Simulation summary

HSE12 run on AlTaY(100) slab in P4/nmm, 10.1 Å film finished: work function = 3.49 eV
HSE run on Sc4Pd2AgIn in R-3m, (10-10) surface, 4.1 Å film finished: work function = 3.24 eV
HSE run on NiPd2Te6(10-10) slab in P-31m, 6.0 Å film finished: work function = 4.99 eV
GGA-PBEsol run on In6Au12Pd(0001) slab in R-3, 8.0 Å film finished: work function = 4.63 eV
rev-vdW-DF2 run on VWRu in P4/nmm, (100) surface, 4.5 Å film finished: work function = 4.31 eV
optB88-vdW run on MoNb3Ta(100) slab in P-1, 10.3 Å film finished: work function = 4.01 eV
EV93 run on SnPd(11-20) slab in P63/mmc, 4.1 Å film finished: work function = 4.16 eV
vdW-DF-cx run on Ti4C(10-11) slab in R-3m, 5.1 Å film finished: work function = 3.14 eV
mBEEF run on CsCl-type TlLa(110) slab in Pm-3m, 13.9 Å film finished: work function = 3.20 eV
r²SCAN run on Al3Cu2NiHf2Sc(010) slab in Amm2, 16.7 Å film finished: work function = 3.56 eV
HSE run on Ta6W5Ru in Immm, (001) surface, 20.3 Å film finished: work function = 4.90 eV
GGA-PBEsol run on Al2NbTa2, thin film exposing the (100) face, about 14 Å thick (on the ordered crystal's own axes), with In for the outermost Al finished: work function = 4.43 eV
BEEF-vdW run on AgMoZr6(100) slab in C2/m, 4.7 Å film finished: work function = 3.99 eV
HSE run on MnRaSbF(100) slab in P4/nmm, 6.7 Å film (remark: not the ground state; doubtful) finished: work function = 2.71 eV
HSE run on PtZrGe(001) slab in Pnma, 3.8 Å film finished: work function = 3.69 eV
v2-sregTM run on MnP-type zirconium monotelluride(110) slab, 8.3 Å film finished: work function = 3.89 eV
HSE run on Ti5ZrC6(010) slab in C2/m, 9.3 Å film finished: work function = 3.90 eV
r2SCAN+SOC run on MgTa4Rh5 in P4/mmm, (110) surface, 8.2 Å film finished: work function = 4.52 eV
HSE run on TaWO4, (100) film, about 8 Å thick ({001} on the underlying tetragonal axes), with Mo for the outermost Ta (remark: doubtful: this k-mesh is coarse for a metal) finished: work function = 3.42 eV
HSE run on Pt2MgSi2(010) slab in C2/m, 6.8 Å film finished: work function = 4.56 eV
GGA-PBEsol run on Sc3Sb2S(11-20) slab in P-3m1, 3.9 Å film finished: work function = 3.87 eV
LDA run on AlInScN3(010) slab in C2/c, 14.0 Å film finished: work function = 4.96 eV
GGA-PBEsol run on Ca2W2N5 in C2/m, (001) surface, 5.7 Å film (remark: doubtful) finished: work function = 2.60 eV
HSE run on CoTiSi4(11-20) slab in R-3m, 7.2 Å film finished: work function = 4.65 eV
HSE run on Sr3Mg2Au3Sn in Amm2, (010) surface, 6.7 Å film (remark: doubtful) finished: work function = 2.69 eV
r²SCAN run on Ga4Zn2Ag5(110) slab in C2/m, 9.0 Å film finished: work function = 4.15 eV
GGA-PBEsol run on Co3Mn(0001) slab in R-3m, 15.8 Å film (remark: doubtful) finished: work function = 5.10 eV
HSE run on Ga2Ba3Ge2(010) slab in Immm, 12.4 Å film finished: work function = 3.19 eV
HSE run on CuRh5(110) slab in C2/m, 6.8 Å film finished: work function = 4.37 eV
rev-vdW-DF2 run on Pt5Zn4Ga in P4/mmm, (110) surface, 8.0 Å film finished: work function = 4.91 eV
LDA run on PdAg8 in I4/mmm, (110) surface, 12.1 Å film finished: work function = 4.51 eV
v2-sregTM run on SnAuCa4N2(110) slab in Amm2, 7.1 Å film finished: work function = 3.43 eV